hybrid DFT (HSE06) run on rocksalt SrS, (110) surface, 8.4 Å slab finished: mean nearest-neighbor separation = 2.881 Å, z_max − z_min of the slab's atomic positions = 6.307 Å, minimum atomic pair distance r_min = 2.865 Å
r2SCAN+D3(BJ) run on Ga3Al3PAs5 (space group P1, no. 1), substitutional S impurity at the As site (S_As) (site 2 of 5), 1 of 10 replaced (remark: doubtful: it includes the strain energy of another functional's geometry) finished: substitution energy = 0.22 eV
DFT (LDA) run on Cr2Pd3Pt3 (space group Fmmm, no. 69) finished: compression modulus = 257 GPa
hybrid DFT (HSE06) run on CaCoNiSi2 (space group I-4m2, no. 119) finished: calculated E_g = 0.00 eV
hybrid DFT (HSE06) run on TiCo2Al5 (space group P2/m, no. 10) finished: near-Fermi-level density of states (DOS, window half-width ≈ 0.4 eV) = 0.370 states/eV per atom
PBEsol+DMFT run on Mn2Bi3 (space group R-3c, no. 167), (0001) surface, 8.7 Å slab finished: largest long-lived d-shell local moment in the paramagnetic state = 3.953 Bohr magnetons, largest instantaneous d-shell moment m_inst = 4.008 Bohr magnetons
vdW-DF-C09 run on NbBSe (space group R-3m, no. 166) finished: near-Fermi-level density of states (DOS, window half-width ≈ 0.2 eV) = 0.246 states/eV per atom
r2SCAN+SOC run on IrCu (space group P4/nmm), (110) surface, 7.7 Å film finished: near-Fermi-level density of states (DOS, window half-width ≈ 0.2 eV) = 1.014 states/eV per atom